First-principles data

In2PAs (space group Cm) was studied in r²SCAN, where its mean atomic volume equals 27.1 A^3/atom. Within GGA-PBEsol, HfTiO4 (space group Pmmm) is found to have a mean atomic volume of 11.5 A^3/atom. Within GGA-PBEsol, niobium zirconium oxide (Nb3ZrO8) (space group #65) is found to have a mean atomic volume of 10.3 A^3/atom. indium silver oxide (InAg3O2) (space group #166) was studied in SevenNet-0 (machine-learned potential) (remark: doubtful: it relaxed to a cell whose proportions differ from the given one's by over 8%), where its mean atomic volume equals 18.5 A^3/atom.